Calculated properties

According to SevenNet-l3i5 (machine-learned potential), Fe2PtPd (No. 47) has a formation energy from the elements of -0.18 eV/atom. At the PBE+D3(BJ) level, BiSbS3 (Cm) shows a formation energy from the elements of -0.41 eV/atom. At the rev-vdW-DF2 level, Sc2Se2Te (R3m) shows a formation energy from the elements of -1.52 eV/atom. According to optB88-vdW, Nb2WMoS8 (No. 156) (remark: doubtful: it includes the strain energy of another functional's geometry) has a formation energy from the elements of -1.12 eV/atom. At the DFT-PBEsol level, ZnHgSSe (R3m) shows a formation energy from the elements of -0.43 eV/atom. At the WC level, Bi2ScFeO6 (No. 146) (remark: doubtful: it includes the strain energy of another functional's geometry) shows a formation energy from the elements of -1.83 eV/atom. At the DFT-PBEsol level, SnSi2 (No. 156) shows a formation energy from the elements of 0.15 eV/atom. At the DFT-PBE level, hexagonal InGaO3 (remark: doubtful: it includes the strain energy of another functional's geometry) shows a formation energy from the elements of -1.64 eV/atom. At the DFT (r2SCAN) level, Ni3AgCu2Sn2 (Cmmm) shows a formation energy from the elements of 0.01 eV/atom. At the PBEsol+D3(BJ) level, Cd3Hg3S5Se (P3m1) shows a formation energy from the elements of -0.43 eV/atom. According to PET-OMAD-S+D3(BJ) (machine-learned potential), a sheet of beta-GaSe (P63/mmc) (1 layer) has a formation energy from the elements of -0.43 eV/atom. At the PET-MAD-S 1.6 (machine-learned potential) level, NbTi3C4 (R-3m) shows a formation energy from the elements of -0.98 eV/atom.